* Fe3B4 [Immm], (010) surface, 4.4 Å film: r2SCAN workfunction 5.20 eV
* Cu3Ir [No. 194], (10-10) face, 13.4 Å thick film: PBEsol workfunction 5.23 eV
* NiAs-type aluminum phosphide [No. 194], (10-10) face, 12.4 Å thick film: LDA workfunction 5.74 eV
* Bi2LaSb2 [No. 63], (001) face, 9.5 Å thick film: LDA workfunction 4.20 eV
* WGe2 (tungsten digermanide) [No. 139], (101) face, 15.3 Å thick film: LDA workfunction 5.03 eV
* InAu3, (001) film, around 10 angstroms thick, outermost indium swapped out for aluminum: PBEsol workfunction 5.05 eV
* AlNi2Ti2 [No. 127], (100) face, 10.1 Å thick film: PBEsol workfunction 3.88 eV
* Zr3Fe2Si4, (010) film, ~8 Å thick, indexed on the ordered crystal's axes, outermost Fe replaced by Mn: HSE06 (remark: doubtful) workfunction 4.23 eV
* Ni2PdPt2Fe5 [No. 47], (110) face, 4.3 Å thick film: PBEsol workfunction 5.00 eV
* Zr3NO [No. 148], (0001) face, 15.6 Å thick film: PBEsol workfunction 4.11 eV
* SnSc2O2 [No. 139], (100) face, 3.6 Å thick film: LDA workfunction 4.84 eV
* Al2NiTi [No. 156], (11-20) face, 5.6 Å thick film: PBEsol workfunction 3.80 eV
* Nb5Mo3 [P4/mmm], (110) surface, 6.8 Å film: HSE06 workfunction 4.61 eV
* Sc4ZrN4 [I4/m], (101) surface, 11.4 Å film: HSE06 workfunction 2.92 eV
* Ni4Rh [No. 87], (110) face, 7.9 Å thick film: r2SCAN workfunction 4.38 eV
* Mg2NiSi [P63/mmc], (10-10) surface, 3.5 Å film: r2SCAN workfunction 2.67 eV
* Rh3Ru, (100) film, around 8 angstroms thick, outermost ruthenium swapped out for cobalt: AM05 workfunction 4.76 eV
* W5V4 [No. 12], (001) face, 13.0 Å thick film: PBEsol workfunction 3.66 eV
* NiAu2CuSn2 [Immm], (010) surface, 8.3 Å film: PBEsol workfunction 4.60 eV
* PtTa2S2Se4 [C2/m], sheet, 1 layer: rev-vdW-DF2 (remark: doubtful) workfunction 5.40 eV
* Mn4NbP2 [No. 136], (100) face, 6.7 Å thick film: r2SCAN (remark: doubtful) workfunction 3.84 eV
* Ru5Cr8, (10-11) film, around 8 angstroms thick, outermost chromium swapped out for molybdenum: HISS workfunction 4.38 eV
* AlGaZn2Ca [No. 119], (100) face, 6.1 Å thick film: EV93 workfunction 3.34 eV
* SnV [No. 139], (001) face, 7.4 Å thick film: r2SCAN workfunction 4.49 eV
* MnFe3Co [Imm2], (100) surface, 6.0 Å film: PBEsol (remark: doubtful) workfunction 4.19 eV
* FeCoSi [Pnma], (010) surface, 3.7 Å film: vdW-DF2 workfunction 5.01 eV
* Ti5Sb3 [No. 140], (101) face, 4.8 Å thick film: LDA workfunction 4.28 eV
* Al6Au3Sr2 [No. 189], (10-10) face, 13.7 Å thick film: PBEsol workfunction 3.29 eV
* TiZr2HfN4 [No. 99], (110) face, 4.5 Å thick film: HSE06 workfunction 2.55 eV
* Ti5Ru4Cu [P4/m], (110) surface, 14.4 Å film: HISS workfunction 3.82 eV
* AlRu3NbTi [No. 38], (010) face, 6.4 Å thick film: PBEsol workfunction 4.64 eV
* Pd7ScGe2, (100) film, ~8 Å thick, indexed on the ordered crystal's axes, outermost Pd replaced by Pt: HSE06 workfunction 4.93 eV